Simulation summary

[r2SCAN] 3R-InAgO₂: hydrostatic pressure coefficient of the energy gap = 17.8 meV/GPa, theoretical V(dE_g/dV) = -2.18 eV, theoretical V(∂Eg^dir/∂V) = -3.08 eV, bulk modulus of elasticity = 122 GPa